hybrid DFT (HSE06) gives the point defect Pb(In) (10-fold site) in In5Ni in I4/mcm (1 in 20) (remark: doubtful: it includes the strain energy of another functional's geometry) a substitution energy of 0.52 eV.

r2SCAN+D4 predicts that Cu3Si2 in R-3m has a volume of 12.0 Å³/atom.

DFT (r2SCAN) predicts that the point defect Cu(Mn)× in CuMnTi4 in P4/mmm (24-atom cell, from the pure elements) (remark: doubtful: a missing or small moment may come from starting with too little spin, or none) has a formation energy of -0.43 eV.

DFT (r2SCAN) gives the point defect V(Zn)× in ordered Mg0.75Zn0.25Ga in P-1 (32-atom cell, from the pure elements) a formation energy of 0.28 eV.

DFT (r2SCAN) gives the (10-10) surface plane of SnZrScC in P6_3mc (11.6 Å film) a work function of 3.32 eV.

DFT (r2SCAN) gives a film, in (10-10) orientation, of SnSc2MgO6 (about 9 Å thick (on the ordered crystal's own axes), with Al for the outermost Sc) an electron affinity of 4.77 eV.

DFT (PBEsol) gives the (110) surface of RhPt3 in P4/mmm (7.8 Å film) a work function of 5.60 eV.

PET-OMat-S (machine-learned potential) predicts that ordered FeSi1.25Ge0.75 in C2 has a bulk modulus of 124 GPa.

DFT (r2SCAN) gives AlMo4Nb2Ti in C2/m (remark: doubtful: the average over energy may be far from the value at the Fermi level itself, and can even change the other way) a density of states within about 0.4 eV of the Fermi level of 0.923 states/eV per atom.

DFT (r2SCAN) gives the point defect V(N)× (2-fold site) in LaRbSiC4N8 in I-4 (30-atom cell) a net spin moment of the cell of 1 μB and a largest spin moment on one atom of 0.195 μB.

DFT (LDA) predicts that the point defect Bi(Sn) in SnZrS4 in Pmn2_1 (1 in 4) (remark: doubtful: it includes the strain energy of another functional's geometry) has a substitution energy of 0.89 eV.

MS2 gives MgCdZn3Te5 in Imm2 (remark: doubtful: it includes the strain energy of another functional's geometry) a formation energy of -0.49 eV/atom.

r2SCAN+rVV10 predicts that the point defect Ge(Ta) in B-tantala (1 in 8) has a substitution energy of 7.20 eV.

SevenNet-0+D3(BJ) (machine-learned potential) gives the point defect N(i)× in ordered In0.125Ga0.75Al0.125N in F-43m (32-atom cell, from the pure elements) a formation energy of 2.78 eV.

rev-vdW-DF2 predicts that the point defect Ge(C) (next to 6 Ti) in GaTiHfC in P-3m1 (1 in 8) has a density of states within about 0.4 eV of the Fermi level of 0.398 states/eV per atom.

DFT (r2SCAN) gives the (100) surface plane of Nb2ScSi2 in P4/mbm (13.7 Å film) a mean distance to the nearest neighbour of 2.567 Å, a distance between the film's outermost nuclei of 12.33 Å and a shortest distance between two atoms of 2.430 Å.